Computed values

Calculations on C on O's site next to Si on Hf's site in monoclinic HfO2 (P21/c) (charge +2, at a 3-fold site of O, C1 symmetry, local vibrational mode: the highest of 2) with PBEsol at r2SCAN's lattice (remark: its lab check passed, but had no case like this) yield a harmonic wavenumber of 1022 cm-1.
Calculations on the C$_{Si}$–C$_{Si}$ center in β-silicon nitride (P6$_3$/m) (charge +1, Cs symmetry, local vibrational mode: the 2nd highest of 5) with r²SCAN yield a harmonic wavenumber of 1200 cm-1 and a harmonic frequency with both ¹²C atoms of the defect replaced by ¹³C of 1173 cm-1.
Calculations on the band of the symmetric Si-H stretch of SiH3 bonded to Si (one mode per cell) at the reacting site after the step SiH4(g) → SiH3* + H* (at the two atoms of one dimer (bare Si and bare Si)) on clean Si0.75Ge0.25(001)-2×1 (2.4 nm² cell) with rev-vdW-DF2 (remark: the product may have lower forms) yield a harmonic wavenumber of 2114 cm-1.
Calculations on H$_{i}$ in low quartz (silica) (charge -1, C1 symmetry, local vibrational mode: the 2nd highest of 3, a bend or wag of H across its bond to Si) with PBEsol at r2SCAN's lattice (remark: may lie within the host's longitudinal optical band) yield a harmonic wavenumber of 1235 cm-1.
With r2SCAN+rVV10, we obtain for the band of the symmetric C-H stretch of CH3 bonded to N (mixed with the C-H stretch of CH2 bonded to C and N; the higher in wavenumber of 2 such; one mode per cell) at the reacting site after the step Ge-H* + Hf(NEtMe)4 → Ge-Hf(NEtMe)3* + HNEtMe on Ge(100)-(2×1):H with one H bonded to each Ge of every dimer (1.3 nm² cell) (remark: the product may have lower forms) a harmonic wavenumber of 2947 cm-1, a band position with Morse anharmonic correction of 2813 cm-1 and a harmonic wavenumber after deuteration (H → D) of 2112 cm-1.
With r2SCAN+rVV10, we obtain for the band of the bend of OH bonded to Ge (one mode per cell) at the reacting site after the step H2O(g) → OH* + H* (at the two atoms of one dimer (bare Ge and bare Ge)) on otherwise hydrogen-saturated 2×1 silicon (001) surface (2.4 nm² cell) (remark: the product may have lower forms) a harmonic wavenumber of 913 cm-1 and a harmonic wavenumber after deuteration (H → D) of 679 cm-1.
Calculations on the band of the bend of OH bonded to two Al (mixed with the rock of CH3 bonded to Si; the 2nd highest in wavenumber of 3 such; 2 modes per cell) at the reacting site after the step O-H* + SiMe3Cl → O-SiMe3* + HCl on hydroxylated α-Al2O3(0001), with 15.3 bridging OH per nm² (1.4 nm² cell) with rev-vdW-DF2 (remark: such values missed their lab check in r2SCAN+rVV10; the product may have lower forms) yield an intensity-weighted mean harmonic frequency of 834 cm-1.
With PBEsol at r2SCAN's lattice, we obtain for Ga on Zn's site next to interstitial O in InGaZnO4 (P2/m) (Ga and Zn ordered in rows, charge -1, C1 symmetry, local vibrational mode: the only one found about its light atoms) (remark: its lab check passed, but had no case like this; further local modes may be missing) a harmonic wavenumber of 893 cm-1.
With rev-vdW-DF2, we obtain for the band of the bend of GeH bonded to Ge and two Si (2 modes per cell) at the reacting site before the step Si-H* + HfCl4 → Si-HfCl3* + HCl on H-passivated Si$_{0.5}$Ge$_{0.5}$(100)-2×1 surface with one H atom per dimer atom (1.2 nm² cell) (remark: one random arrangement of the alloy) an intensity-weighted mean harmonic frequency of 533 cm-1.
Calculations on Si on C's site in 4H-SiC (P63mc) (4H polytype, charge 0, C3v symmetry, local vibrational mode: the 2nd highest of 2, 2-fold degenerate, in a phonon gap) with HSE06 at r2SCAN's lattice (remark: its lab check passed, but had no case like this) yield a harmonic wavenumber of 675 cm-1.
Calculations on the C$_{P}$–S$_{P}$ center in indium phosphide (InP) (charge 0, Cs symmetry, local vibrational mode: the highest of 3, mainly a stretch of In-C) with HSE06 at r2SCAN's lattice yield a harmonic mode frequency ω (64-site supercell, Brillouin zone sampled at one point) of 561 cm-1.
Calculations on the Sr$_{Hf}$–H$_{i}$ center in HZO (HfZrO$_4$) (Pc) (polar orthorhombic phase, Hf and Zr in alternate (001) planes, charge -1, C1 symmetry, local vibrational mode: the 2nd highest of 2, a bend or wag of H across its bond to O) with r²SCAN yield a harmonic wavenumber of 961 cm-1 and a harmonic vibrational frequency with ¹⁸O substituted for ¹⁶O at an O site 0.97 Å from the defect H atom of 959 cm-1.
Calculations on gaseous RuOF2⁺ (quartet, cation of: difluorooxoruthenium) with ωB97X-D3(BJ) (remark: a ground state's spin is unsure) yield an ω_1 (harmonic, 6 modes in ascending order) of 139 cm-1, an ω_2 (harmonic, 6 modes in ascending order) of 188 cm-1, an ω_3 (harmonic, 6 modes in ascending order) of 270 cm-1, an ω_4 (harmonic, 6 modes in ascending order) of 756 cm-1, an ω_5 (harmonic, 6 modes in ascending order) of 817 cm-1 and an ω_6 (harmonic, 6 modes in ascending order) of 1073 cm-1.
With r²SCAN, we obtain for the B$_{Mg}$–V$_{O}$ center in magnesium oxide (MgO) (charge +3, Cs symmetry, local vibrational mode: the 2nd highest of 4) (remark: its lab check passed, but had no case like this) a harmonic wavenumber of 1142 cm-1 and a harmonic LVM frequency for ¹⁰B instead of ¹¹B at the defect B site of 1183 cm-1.
Calculations on the C$_{i}$–C$_{i}$ center in diamond (carbon) (charge +1, C2h symmetry, local vibrational mode: the 2nd highest of 5 found about its light atoms, shared by the defect's C and C) with PBEsol at r2SCAN's lattice (remark: the defect has a further local mode, which wasn't calculated) yield a harmonic wavenumber of 1931 cm-1.
With ωB97X-D3(BJ), we obtain for gaseous SiHI2⁻ (singlet, anion of: diiodosilyl radical) an ω_1 (harmonic, 6 modes in ascending order) of 70 cm-1, an ω_2 (harmonic, 6 modes in ascending order) of 287 cm-1, an ω_3 (harmonic, 6 modes in ascending order) of 296 cm-1, an ω_4 (harmonic, 6 modes in ascending order) of 683 cm-1, an ω_5 (harmonic, 6 modes in ascending order) of 718 cm-1 and an ω_6 (harmonic, 6 modes in ascending order) of 2031 cm-1.